{"formula": "Cu2Al2SeS3", "sg": "No. 5", "case": "-1% uniaxial strain along [010]", "xc": "r2SCAN", "energy relative to the unstrained cell [meV/atom]": 0.371, "uniaxial stress, positive in tension [GPa]": -0.624}
{"formula": "Ca3Hf2ZrO9", "sg": "No. 65", "xc": "HSE06", "volume [Å³ per atom]": 13.7}
{"formula": "Rb3SbTe3", "sg": "R3m", "xc": "MACE-MPA-0 (machine-learned potential)", "lowest optical phonon at the zone centre (negative if imaginary) [cm⁻¹]": 35.96}
{"formula": "PtSiS3", "sg": "No. 12", "xc": "PBEsol", "theoretical band gap [eV]": 1.36}
{"formula": "YNbSn", "sg": "P4/nmm", "xc": "PET-MAD-S 1.6 (machine-learned potential)", "remark": "doubtful: the cell is unstable against strain in DFT", "bulk modulus [GPa]": 77}
{"formula": "Ta4Cr3", "sg": "No. 139", "xc": "PBEsol", "elastic constant C33 [GPa]": 355.3, "elastic constant C44 [GPa]": 37.16, "Poisson's ratio (Hill average)": 0.394, "longitudinal speed of sound in a polycrystal [km/s]": 4.617, "transverse speed of sound in a polycrystal [km/s]": 1.933, "elastic Debye temperature [K]": 264.9}
{"formula": "CaO2", "sg": "No. 63", "xc": "PBEsol", "remark": "without LO-TO splitting", "top optical phonon [cm⁻¹]": 897}
{"formula": "Hf2TaNbS4Se4", "sg": "No. 12", "xc": "r2SCAN+D3(BJ)", "density [g/cm³]": 6.730, "mean distance to the nearest neighbour [Å]": 2.529, "lattice constant a [Å]": 12.16, "lattice constant b [Å]": 7.080, "lattice constant c [Å]": 8.593, "β of the conventional cell [°]": 134.2}
{"formula": "Hf2CrIn", "sg": "P4/mmm", "case": "+0.8% uniaxial strain along [100]", "xc": "r2SCAN", "lattice constant c [Å]": 6.839, "density [g/cm³]": 11.44, "mean distance to the nearest neighbour [Å]": 2.850, "shortest distance from Cr to its first shell of neighbours [Å]": 2.781, "longest distance from Cr to its first shell of neighbours [Å]": 2.781, "mean transverse strain [%]": -0.277}
{"formula": "KRbLi2ZrTe4", "sg": "No. 3", "xc": "LDA", "mean electron mass [electron masses]": 0.88}
{"formula": "Al5PAsSb3", "sg": "No. 44", "case": "at 3 GPa", "xc": "GW (G0W0@PBEsol)", "theoretical band gap [eV]": 1.48}
{"formula": "Ba2CaTe3", "sg": "No. 164", "xc": "HSE06", "theoretical smallest direct gap [eV]": 2.884}
{"formula": "Zn2SeTe", "sg": "R-3m", "xc": "PET-MAD-S 1.6 (machine-learned potential)", "energy of formation [eV per atom]": -0.38}
{"formula": "Rb2MgSiS4", "sg": "No. 121", "xc": "HSE06", "lowest optical phonon at the zone centre (negative if imaginary) [cm⁻¹]": 44.53}
{"formula": "PbGeSi3", "sg": "No. 160", "xc": "PET-MAD-S 1.6 (machine-learned potential)", "lowest optical phonon at the zone centre (negative if imaginary) [cm⁻¹]": 34.79}
{"formula": "Y3AgAuIn", "sg": "No. 139", "xc": "r2SCAN", "volume [Å³ per atom]": 24.4}